Q: What does MACE-MPA-0 (machine-learned potential) give for V4Rh (space group C2/m)?
A: The G$_{H}$ is 71.16 GPa, the Young's modulus E in the Hill approximation is 191.6 GPa, the Poisson's ratio (Hill) is 0.346, the polycrystalline longitudinal sound velocity is 6.363 km/s, the shear sound speed (polycrystalline) is 3.087 km/s and the Debye temperature from elastic constants is 432.2 K.

Task: estimate the DFT-PBEsol result for CuGaCl$_{4}$ (space group #82).
Answer: G$_{H}$ 6.07 GPa, Young's modulus E in the Hill approximation 14.22 GPa, elastic tensor component C$_{11}$ 11.93 GPa, elastic tensor component C$_{12}$ 0.43 GPa and elastic tensor component C$_{13}$ 7.74 GPa

Q: What does PET-OMAD-S (machine-learned potential) give for Li$_{2}$MgGa (space group #225)?
A: The G$_{H}$ is 19.67 GPa, the Young's modulus E in the Hill approximation is 49.38 GPa, the elastic tensor component C$_{11}$ is 41.35 GPa, the elastic tensor component C$_{12}$ is 29.80 GPa, the elastic tensor component C$_{44}$ is 41.77 GPa and the Poisson's ratio (Hill) is 0.255.

Task: estimate the PET-OMAD-S (machine-learned potential) result for BaZrP$_{2}$ (space group #166).
Answer: G$_{H}$ 42.17 GPa, Young's modulus E in the Hill approximation 106.5 GPa, elastic tensor component C$_{11}$ 121.0 GPa, elastic tensor component C$_{12}$ 38.49 GPa, elastic tensor component C$_{13}$ 54.86 GPa and elastic tensor component C$_{33}$ 138.2 GPa

Q: What does DFT-PBEsol give for Hf2Si3C5 (space group Imm2)?
A: The G$_{H}$ is 130.3 GPa, the Young's modulus E in the Hill approximation is 322.3 GPa, the Poisson's ratio (Hill) is 0.236, the polycrystalline longitudinal sound velocity is 7.105 km/s, the shear sound speed (polycrystalline) is 4.174 km/s and the Debye temperature from elastic constants is 617.0 K.

Q: What does PET-OMat-S (machine-learned potential) give for Cu2CdSnTeS3 (space group Cm)?
A: The G$_{H}$ is 21.79 GPa, the Young's modulus E in the Hill approximation is 57.88 GPa, the max. Γ phonon freq. (computed cell) is 302.9 cm^-1, the mixing energy relative to Cu$_{2}$CdSnTe$_{4}$ and Cu$_{2}$CdSnS$_{4}$ in the I$\bar{4}$2m structure is 23.86 meV/atom, the Poisson's ratio (Hill) is 0.328 and the polycrystalline longitudinal sound velocity is 4.096 km/s.

Q: What does MACE-MPA-0 (machine-learned potential) give for BaSrPt$_{2}$Ga$_{2}$ (space group #164)?
A: The G$_{H}$ is 15.26 GPa, the Young's modulus E in the Hill approximation is 41.72 GPa, the elastic tensor component C$_{11}$ is 91.27 GPa, the elastic tensor component C$_{12}$ is 69.88 GPa, the elastic tensor component C$_{13}$ is 37.85 GPa and the elastic tensor component C$_{33}$ is 48.76 GPa.

Task: estimate the MACE-MPA-0 (machine-learned potential) result for CaLaPt4 (space group F-43m).
Answer: G$_{H}$ 49.38 GPa, Young's modulus E in the Hill approximation 131.6 GPa, elastic tensor component C$_{11}$ 180.8 GPa, elastic tensor component C$_{12}$ 105.5 GPa, elastic tensor component C$_{44}$ 59.20 GPa and Poisson's ratio (Hill) 0.332